Simulation summary

| Compound | Symmetry | Case | Functional | Remark | Result |
|---|---|---|---|---|---|
| Ru(CO)3 + Cl⁻ channel of DEA to gaseous RuCl(CO)3 | - | - | r²SCAN-D4//ωB97X-D3(BJ) | not checked against measurements | thermochemical threshold energy at 0 K -0.08 eV |
| rhenium interstitial in amorphous Ta36Si14N50 | - | geometry-optimized from the largest cavities, site average | PBEsol on r²SCAN geometries | the same calculation in r2SCAN missed its lab check; a learned potential made the glass; the electronic state varies in some hops; the glass settled further at some sites; single hops understate the barrier to diffusion | barrier of the easiest single hop 1.56 eV; solution energy at the easiest hop's saddle (against bulk Re) 2.24 eV |
| H–Si(100)(2×1) with one Si–H bond per dimer atom | - | C atom (in C5H9O2; bonded to 2 C and O) of reacted acetylacetone (enol) (turned into C5H9O2 (with H from the slab, on Si)), coverage = 0.85/nm2 | r²SCAN ΔSCF on r²SCAN+rVV10 geometries | not checked against measurements; other products may be lower | core-level C 1s binding-energy shift (relative to C bonded to O and 2 C in gaseous Hacac, 1.31, 1.38 and 1.49 Å from its heavy neighbours) -2.21 eV; initial-state part of the C 1s shift (relative to C bonded to O and 2 C in gaseous Hacac, 1.31, 1.38 and 1.49 Å from its heavy neighbours) -0.83 eV; final-state (screening) part of the C 1s shift (relative to C bonded to O and 2 C in gaseous Hacac, 1.31, 1.38 and 1.49 Å from its heavy neighbours) -1.38 eV |
| gas-phase formation of Mo(NH2NH)F5 and HF from MoF6 and N2H4 by protonolysis | - | - | ωB97M-V//ωB97X-D3(BJ) | this method missed its lab check on transition metals' reaction enthalpies | reaction enthalpy at 298 K -34.9 kJ/mol; Gibbs energy of reaction at 100 °C and 1 bar -29.3 kJ/mol; Gibbs energy of reaction at 200 °C and 1 bar -28.0 kJ/mol; Gibbs energy of reaction at 300 °C and 1 bar -27.0 kJ/mol; Gibbs energy of reaction at 400 °C and 1 bar -26.2 kJ/mol |
| the gas-phase ion-pair formation e⁻ + [CuCl]2 → CuCl⁺ + CuCl⁻ + e⁻ | - | - | B2GP-PLYP-D3(BJ)//ωB97X-D3(BJ) | not checked against measurements | thermochemical threshold energy at 0 K 11.03 eV |
| δ-Al3Pd2 | No. 164 | at the r2SCAN equilibrium geometry | PBEsol + Boltzmann transport with a constant relaxation time | the same calculation in r2SCAN missed its lab check on Hall coefficients for a constant mean free path | ordinary weak-field Hall coefficient at 295 K (negative if electron-like) (field along a) 2.65 ×10⁻¹⁰ m³/C; ordinary weak-field Hall coefficient at 295 K (negative if electron-like) (field along c) 3.69 ×10⁻¹⁰ m³/C; ordinary weak-field Hall coefficient at 295 K (negative if electron-like) (averaged over directions) 3.00 ×10⁻¹⁰ m³/C |
| a-HfO2 slab with 6.7 surface OH per nm² | - | reaction O-H* + MoCl5 → O-MoCl4* + HCl at a full inhibitor layer of aniline (bound by aniline + OH* → C6H6N* + H2O; 4.2 per nm²), 1.19 nm² supercell, gas pressure 10 Pa | transition-state theory on r²SCAN+rVV10 | not checked against measurements; one patch of a glass that a learned potential made; the adsorbed precursor is ionized, so this holds only at about one per cell; with estimated vibrations | log10 of the prefactor of the reaction from the adsorbed state in s⁻¹ (400 °C) 10.7; log10 of the rate constant of the reaction from the adsorbed state in s⁻¹ (400 °C) -7.9 |
| GaAs | No. 216 | shear plane (110), shear direction [1-10], remaining stresses zero | r2SCAN | - | volume change (at 42% shear strain) -5.3 %; volume change (at 45.5% shear strain) -6.4 %; volume change (at 49% shear strain) -7.6 %; volume change (at 52.5% shear strain) -9.0 % |
| a free-standing (100) film of 5 cation layers cut from polar orthorhombic (Pca21) Hf0.5Zr0.5O2 | - | polar axis c, Hf and Zr in alternate planes, bare | r²SCAN+rVV10 | this method missed its lab check | change from the bulk in the spacing between cation layers 1 and 2 (counted from the polarization's positive face) 1.2 %; change from the bulk in the spacing between cation layers 2 and 3 (counted from the polarization's positive face) 1.1 %; change from the bulk in the spacing between cation layers 3 and 4 (counted from the polarization's positive face) 1.2 %; change from the bulk in the spacing between cation layers 4 and 5 (counted from the polarization's positive face) 1.6 % |
| the aqueous equilibrium [Ni(H2O)6]²⁺ + C10H8N2 ⇌ [Ni(C10H8N2)(H2O)4]²⁺ + 2 H2O | - | ligand, in any protonation state: 2,2′-bipyridine | r²SCAN-D4/SMD//B3LYP-D4 with no outer waters | the same calculation in ωB97M-V/SMD missed its lab check; the method's mean absolute error on like measurements is 8.8 log units | log10 of the binding constant at 25 °C 14.2 |
| anatase TiO2 with 1 Sc for Ti and 1 V for Ti in 8 formula units | - | lowest arrangement found, stress-free, space group P-42m | r²SCAN+rVV10 | not checked against measurements | largest displacement of O from its ideal site 0.13 Å |
| Ga DB backed by three N atoms near the GaN(1-100)/Si3N4 interface | - | 0.7 Å into the GaN from interface 1, total charge 0, reaction: Ga• + H2 → Ga-H + H | LC-ωPBE | one path at one site in one model; the end was held apart, and is no minimum; a doubtful saddle; no saddle lies above both ends; not checked against measurements | reverse barrier 0.00 eV |